At the HSE06-D3//r2SCAN+rVV10 level, InMe3 adsorbed on fluorinated monoclinic HfO2(001), with 7.6 bridging F per nm² (coverage 0.95 per nm², intact) (remark: not checked against measurements; one of several forms of this termination; the surface is metastable, as it has a lower form) shows an adsorbate binding energy Eb (more negative = stronger binding) of -1.25 eV.

According to r2SCAN, the hcp Ru(0001) / 4 atomic planes of hcp Ti(0001) / fcc Rh(111) junction (listed from the bottom up, matched at 16:13:16 surface cells, strained by up to 1.2%, each crystal's close-packed rows turned from the last one's by 14° then 14°) (remark: an idealized interface) has an interlayer separation d (Ti/upper Rh) of 2.09 Å and a shortest Ti–Rh bond length at the upper Ti/Rh interface of 2.28 Å.

According to PBE0-D3(BJ)//ωB97X-D3(BJ), the gas-phase dissociative electron attachment e⁻ + AlMe2(AsH3) → AlMe(AsH3)⁻ + CH3 (remark: not checked against measurements) has a 0 K thermochemical threshold energy of 1.92 eV.

At the PBEsol on r2SCAN+rVV10 geometries level, a short-circuited Mo(110)/Hf₀.₅Zr₀.₅O₂(001)/Mo(110) capacitor with a polar Pca2_1 film (8 cation planes thick, ordered alloy, bcc Mo strained to fit the film, abrupt single-domain model, polarization counted from cubic fluorite, with 1/2 H added for each outermost cation at its top interface, polarized toward the top interface) (remark: not checked against measurements) shows an out-of-plane electric field Ez inside the film (negative if antiparallel to P) of 0.6 MV/cm.

At the r2SCAN+rVV10 level, H2 adsorbed on a-SiO₂ (4.1 OH/nm²) after the reaction O-H* + Mo(NtBu)2(NMe2)2 → O-Mo(NtBu)2(NMe2)* + HNMe2 (1.45 nm² cell) (remark: not checked against measurements; one patch of a glass that a learned potential made; the slab has a lower form) shows an energy of molecular adsorption, with negative values meaning bound of -0.06 eV.

According to r2SCAN, NiAl [Pm-3m] (in uniaxial strain normal to (100), lateral lattice held) (remark: run without spin, though a magnetic state lies lower at the highest stress) has an interatomic distance for the most elongated Ni–Ni neighbor pair under 15% tensile strain of 3.290 Å and an interatomic distance for the most elongated Ni–Ni neighbor pair under 18% tensile strain of 3.375 Å.

At the RPBE on r2SCAN geometries level, Rh on Cu's site at the top of the slip by 1/6[11-2] on (111) in Cu [Fm-3m] (remark: not checked against measurements) shows a segregation energy at the site closest to the fault plane (negative = bound) of 0.008 eV and an E_seg at the most stable site near the fault, negative for binding of -0.005 eV.

According to optB88-vdW//rev-vdW-DF2, Co(CO) adsorbed on Co/Si-terminated CoSi(100) precovered with 13.7 Si per nm² (1.17 nm² cell) (remark: the same calculation in rev-vdW-DF2 missed its lab check on clean surfaces) has a formation energy ΔEf with respect to solid cobalt and gaseous CH₄, H₂O and H₂ of 0.66 eV and a change in E_ads with respect to the pristine surface (positive = less strongly bound) of -0.95 eV.

At the TASK level, an N vacancy near the Si₃N₄/polar-GaN interfaces (5.5 Å into the amorphous Si3N4 from interface 1, the Ga face, (0001), of GaN against Si3N4, at a site bonded to 3 Si) (remark: one site in one model; includes a wider rearrangement of the stack; the defect moves or rebonds away from this site; not converged with the cell's size; the same calculation in HSE06 missed its lab check) shows an effective correlation energy U_eff at charge state 0 of -1.14 eV.

According to ωB97M-V//ωB97X-D3(BJ), gaseous SbOBr2 (name: dibromooxoantimony) (remark: not checked against measurements) has an AIE (cation rearranges) of 8.75 eV, a vertical electron affinity of 3.62 eV, an EA_adiab of 4.07 eV and an E(neutral) − E(anion) at the anion's equilibrium geometry of 4.37 eV.

At the r2SCAN+rVV10 level, Lu-substituted wurtzite Al₀.₈₃Sc₀.₁₇N (8.33% cation-site substitution) (stress-free, one quasi-random Al36Sc8Lu4N48 cell, single domain) (remark: not checked against measurements) shows a second-order elastic constant C11 of 320 GPa, a second-order elastic constant C12 of 149 GPa, a second-order elastic constant C13 of 128 GPa, a second-order elastic constant C33 of 250 GPa and a second-order elastic constant C44 of 103 GPa.

According to r2SCAN, a Zn atom (bonded to 4 O; 2.70 Å from the defect) at interstitial H (charge +1; as a hydroxyl; nearest metals Zn at 2.5 Å, Zn at 2.5 Å, Zn at 2.6 Å, Zn at 2.7 Å and Zn at 2.8 Å) in indium zinc oxide (amorphous, 1 In per 5 Zn) (remark: such values missed their lab check; a learned potential made the glass; includes a lasting rearrangement of the glass) has a C_Q (e²qQ/h) of ⁶⁷Zn of 31.3 MHz and a quadrupolar asymmetry parameter ηQ of 0.48.

At the HSE06 on r2SCAN+rVV10 geometries level, vacancy-compensated Pb-doped Pca2₁ Hf₀.₅Zr₀.₅O₂, Pb on 6.25% of cation sites and vacancies on 3.12% of O sites (stress-free, one quasi-random Hf15Zr15Pb2O62 cell, uniform polarization reversal with the polar and spacer layers swapping roles) shows a calculated VBM–CBM gap (at the transition state) of 4.15 eV.

According to PBEsol on r2SCAN geometries, Sn_As at the ISF on the (111) plane in aluminum arsenide [F4̄3m] (charge -1) (remark: not checked against measurements) has a dopant segregation energy at the site closest to the fault plane, taken from the side of the polar fault with the lower dopant energy, negative values meaning segregation is favored of -0.004 eV and a minimum segregation energy over sites near the planar fault, for the side of the polar fault on which the defect has the lower energy, negative if bound to the fault of -0.011 eV.

At the r2SCAN+rVV10//rev-vdW-DF2 level, the Al₅W (101̄1) surface [P6₃22] (outer planes as cut: Al/Al/Al/Al at depths of 0.0/0.3/0.6/1.0 Å, number 1 by rising energy of 3 such terminations, which differ deeper down) (remark: not checked against measurements) shows a surface energy σ (at mid-range chemical potentials) of 1.82 J/m2.

At the LDA level, Zn and Nb co-doped wurtzite GaN (8.33% and 4.17% of cation sites, respectively) (stress-free, one quasi-random Ga42Zn4Nb2N48 cell, single domain) (remark: the same calculation in r2SCAN+rVV10 missed its lab check) shows a piezoelectric charge constant d33 of 3.4 pm/V, a piezoelectric charge constant d31 of -1.7 pm/V, a piezoelectric charge constant d15 of -3.4 pm/V and a substrate-clamped piezoelectric response d33,f along c of 2.45 pm/V.

According to PBEsol, Pca2₁ ZrO₂ with 12.5% Ta on cation sites and 6.25% N on anion sites (stress-free, one quasi-random Zr28Ta4O60N4 cell) (remark: not checked against measurements) has an a of 5.243 Å, a lattice parameter b of 5.028 Å and a cell length c of 5.060 Å.

According to ωB97M-V//ωB97X-D3(BJ), the gas-phase dissociative electron attachment e⁻ + TiF4(NCMe) → TiF4⁻ + MeCN (NCMe: acetonitrile) (remark: not checked against measurements) has a 0 K thermochemical threshold energy of -1.24 eV.

According to HSE06, a Mo interstitial defect (Moᵢ) in wurtzite gallium nitride (net spin 2 μB at charge +4 and 3 μB at charge +3, in a metastable form at charge +4) (remark: such values missed their lab check) has a reorganization energy in charge state +4, from the optimized geometry of charge state +3 of 0.74 eV, a S (q = +4, from the q = +3 geometry) of 21, a ħΩ (charge +4, +4/+3 configuration coordinate) of 30 meV, a reorganization energy in charge state +3, from the optimized geometry of charge state +4 of 0.88 eV, a S (q = +3, from the q = +4 geometry) of 25 and a ħΩ (charge +3, +4/+3 configuration coordinate) of 31 meV.

According to r2SCAN, the Σ17 (223)[1-10] symmetric tilt grain boundary in fluorite NiSi2 (remark: a lower structure may exist; may depend on the cell's size) has a minimum Ni-Ni internuclear distance of 2.56 Å, a minimum Ni–Si separation of 2.22 Å and a minimum Si-Si internuclear distance of 2.29 Å.

According to B3LYP-D4/C-PCM, the second transition state in the aqueous cleavage of the Si-O bond of Si(OH)2F-OSi(OH)3 (a cluster model of SiO2) by acid hydrolysis with H3O⁺ (3 further explicit waters, etchant at 1 mol/L, associative path; at this point: H transfer) has a distance between the central Si and the leaving O of 1.710 Å and an imaginary frequency magnitude of 396 cm-1.

According to PBEsol, a single Ge adatom on Si(111), with one H on each top Si atom (remark: the same calculation in r2SCAN+rVV10 missed its lab check on barriers; it has partly or wholly broken a bond of the surface) has a hopping diffusion barrier E_hop along the lowest-barrier direction of 0.793 eV.

According to r2SCAN, oxygen vacancy with 2 incorporated hydrogen atoms near the interface of amorphous HfO₂ on amorphous InGaZn₄O₇ (0.2 Å into the amorphous HfO2 from interface 1) (remark: one site in one model; the defect moves or rebonds away from this site; a lower structure may be missing; the passivant doesn't stay bonded at the defect; not checked against measurements) has an energy required to remove 2 H as free atoms, with EF at the VBM of amorphous InGaZn₄O₇ of 8.63 eV, a binding energy against dissociation into 2 free H atoms (positive = bound), at EF = EV + Eg/2 of amorphous InGaZn₄O₇ of 7.31 eV and a −ΔE for the capture of 2 free H atoms, EF at the CBM of a-InGaZn₄O₇ of 5.99 eV.

At the rev-vdW-DF2//r2SCAN+rVV10 level, an inhibitor layer of 3-hexyne (bound by hexyne → C6H9* + ½ H2) on pristine Mo(110) (1.54 nm² cell) (remark: r2SCAN+rVV10 missed its lab check on layers' densities and losses) shows a stepwise reaction energy per added molecule for a coverage increase from 0 to 0.7 molecules/nm² of -3.53 eV, a stepwise reaction energy per added molecule for a coverage increase from 0.7 to 1.3 molecules/nm² of -3.50 eV, a stepwise reaction energy per added molecule for a coverage increase from 1.3 to 2 molecules/nm² of -3.33 eV, a stepwise reaction energy per added molecule for a coverage increase from 2 to 2.6 molecules/nm² of -3.25 eV, a stepwise reaction energy per added molecule for a coverage increase from 2.6 to 3.3 molecules/nm² of -1.72 eV and a stepwise reaction energy per added molecule for a coverage increase from 3.3 to 3.9 molecules/nm² of -1.00 eV.